First-principles data

am-InGaZnO4 with a surface OH concentration of 6.9 per nm², surface Ga atom (bonded to 3 O, and to O of the adsorbate; 1.1 Å below the adsorbate-free surface's top heavy atom) beside the adsorbed product of the step O-AlMe(OiPr)* + H2O → O-Al(OH)(OiPr)* + CH4 (earlier: AlMe2(OiPr) monomer binds at O-H and loses Me as CH4), at a coverage of 0.86/nm²
functional: HSE06 ΔSCF on r2SCAN+rVV10 geometries
remark: its lab check passed, but had no case like this; one small patch, and a learned potential made the glass; the surface is metastable, as it has a lower form; the product may have lower forms
Ga 2p3/2 CLS relative to the substrate component: 0.86 eV